DFT results

LAK on r²SCAN geometries predicts that an O atom (bonded to 1 In, 1 Ga and 1 Zn; 3.31 Å from the defect) at an O vacancy (charge 0; the missing O was bonded to 1 Ga and 2 Zn; nearest metals Ga at 1.4 Å, Zn at 1.5 Å, Zn at 2.1 Å, Zn at 3.1 Å and In at 3.5 Å) in a-InGaZnO (In:Ga:Zn = 2:1:3) (remark: such values missed their lab check; a learned potential made the glass) has a nuclear quadrupole coupling constant C_Q of ¹⁷O of 2.97 MHz. RPBE on rescaled rev-vdW-DF2 geometries gives atomic fluorine incorporated interstitially in tetragonal WSi2 just below its Si-terminated (112) facet (weakest-bound F at 4.8 atoms/nm² (4/cell), most stable subsurface site at depth ≤ 2.15 Å, others still adsorbed) (remark: the same calculation in rev-vdW-DF2 missed its lab check on pure metals; a host atom moved far off its site) an energy relative to adsorbed F of 4.35 eV. harmonic transition-state theory on RPBE//rev-vdW-DF2 predicts that the reaction CH3N* → CH3* + N* on Mo/Si-terminated tetragonal MoSi2(110) has a base-10 logarithm of the forward reaction rate constant in s⁻¹ at 200 °C of -4.0, a base-10 logarithm of the forward reaction rate constant in s⁻¹ at 300 °C of -1.1, a base-10 logarithm of the forward reaction rate constant in s⁻¹ at 400 °C of 1.0 and a log₁₀(k_−1/s⁻¹), reverse step, per site with θ = 1 for each reacting adsorbate, T = 300 °C of -0.1. PBEsol on HSE06 geometries predicts that Mg on Hf's site next to W on Hf's site in monoclinic HfO2 [P21/c] (charge +1, spin 1/2, about C1 symmetry, nucleus: O with 3 Hf at 2.04 to 2.18 Å, 2.75 Å from the atom with the most spin) (remark: this charge is never the stable one) has a ¹⁷O A_iso of -6.12 MHz, an anisotropic part b of the ¹⁷O hyperfine interaction (A∥ = a_iso + 2b) of -11.0 MHz, a nuclear quadrupole coupling constant of ¹⁷O of 1.08 MHz and a spin density integrated over the atom's Voronoi cell of 0.070 electrons.